{"formula": "hydrogen interstitial (H_i) in amorphous SnO2", "case": "18 electron-trapping sites sampled, Fermi level at the CBM", "xc": "HSE06", "remark": "a learned potential made the glass; not checked against measurements", "proportion of sites with equilibrium charge state +1 [%]": 100}
{"formula": "otherwise clean GaP(110) surface", "case": "reaction CH3* + H* → CH4(g) (recombinative desorption) at two bonded surface atoms (Ga-CH3 and P-H), slab area 1.25 nm² per cell", "xc": "r²SCAN+rVV10", "remark": "its k-points omit Γ, so the gap may be too wide", "vacuum-referenced highest occupied level of the unreacted slab [eV]": -5.62, "E_LUMO of the slab vs. vacuum (before the step) [eV]": -3.71, "E_HOMO − E_vac of the slab after the reaction step with any gaseous product removed [eV]": -5.79}
{"formula": "orthorhombic LuSi", "sg": "Cmcm", "case": "defect pair of the O interstitial and a Lu monovacancy", "xc": "r2SCAN", "remark": "probably only metastable against splitting into two defects", "relaxation volume V_rel calculated with a supercell of 192 lattice sites [Å³]": 6.8, "shortest defect–Si distance [Å]": 1.83, "offset of the O atom from the centre of the vacant lattice site [Å]": 2.97, "net atomic charge of the O defect atom from Bader analysis [e]": -1.55}
{"formula": "SiO2-covered 4H-SiC(11-20)", "case": "O atom (bonded to 1 H at 0.98 Å and 1 Si at 1.64 Å with an angle of 112°; bonded to the added H; 1.5 Å into the amorphous SiO2 from the interface) at an O vacancy with added H (charge -1; 0.8 Å into the amorphous SiO2 from the interface) in a stack", "xc": "HSE06 ΔSCF", "remark": "atoms' shifts narrowly missed their lab check; one small model of the interface; its carriers may lie in a trap of the stack's own; the passivant doesn't stay bonded at the defect", "O 1s binding energy shift relative to the average inside the defect-free amorphous SiO2 [eV]": -2.20}